compound	space group	functional	remark	result
BaBeSiO4	Cm	r2SCAN meta-GGA	signs depend on the cell's orientation	SHG coefficient d11 1.74 pm/V; SHG coefficient d33 1.32 pm/V; SHG coefficient d13 -1.26 pm/V; SHG coefficient d32 -0.75 pm/V; SHG coefficient d31 -0.50 pm/V; SHG coefficient d12 -0.23 pm/V
SrAl2Sb2O7	R32	r2SCAN meta-GGA	signs depend on the cell's orientation	SHG coefficient d11 -2.51 pm/V
Sn3GeO5	P2_1	r2SCAN meta-GGA	signs depend on the cell's orientation	SHG coefficient d14 2.57 pm/V; SHG coefficient d22 -1.17 pm/V; SHG coefficient d16 0.80 pm/V; SHG coefficient d23 -0.22 pm/V
MgCdS2	Cm	r2SCAN meta-GGA	signs depend on the cell's orientation	SHG coefficient d11 -7.27 pm/V; SHG coefficient d32 5.84 pm/V; SHG coefficient d13 3.89 pm/V; SHG coefficient d33 -3.26 pm/V; SHG coefficient d12 3.18 pm/V; SHG coefficient d31 -2.76 pm/V
La4Bi2O9	P1	r2SCAN meta-GGA	signs depend on the cell's orientation	SHG coefficient d32 -1.03 pm/V; SHG coefficient d12 0.92 pm/V; SHG coefficient d31 -0.62 pm/V; SHG coefficient d13 -0.03 pm/V
SrLa3MgAlO8	Amm2	r2SCAN meta-GGA	signs depend on the cell's orientation	SHG coefficient d32 -2.11 pm/V; SHG coefficient d33 1.93 pm/V; SHG coefficient d31 -1.11 pm/V
MgZnSi2P4	I-4	r2SCAN meta-GGA	signs depend on the cell's orientation	SHG coefficient d14 48.5 pm/V; SHG coefficient d31 3.03 pm/V
Al11O15N	P1	r2SCAN meta-GGA	signs depend on the cell's orientation	SHG coefficient d32 0.04 pm/V; SHG coefficient d13 -0.02 pm/V; SHG coefficient d14 0.01 pm/V; SHG coefficient d11 -0.01 pm/V
Cu2B2Se3S	C2	r2SCAN meta-GGA	signs depend on the cell's orientation	SHG coefficient d23 9.67 pm/V; SHG coefficient d14 9.37 pm/V; SHG coefficient d16 -9.10 pm/V; SHG coefficient d22 0.74 pm/V
WMoSe3S	P-6m2	r2SCAN meta-GGA	signs depend on the cell's orientation	SHG coefficient d22 -18.7 pm/V
Pb4Zr2Ta2O13	P1	r2SCAN meta-GGA	signs depend on the cell's orientation	SHG coefficient d33 -4.92 pm/V; SHG coefficient d16 -3.61 pm/V; SHG coefficient d32 2.95 pm/V; SHG coefficient d22 2.75 pm/V; SHG coefficient d11 -2.29 pm/V; SHG coefficient d31 2.17 pm/V
BiTa3(PO4)6	R3	r2SCAN meta-GGA	signs depend on the cell's orientation	SHG coefficient d33 -0.98 pm/V; SHG coefficient d11 -0.68 pm/V; SHG coefficient d22 0.44 pm/V; SHG coefficient d31 0.42 pm/V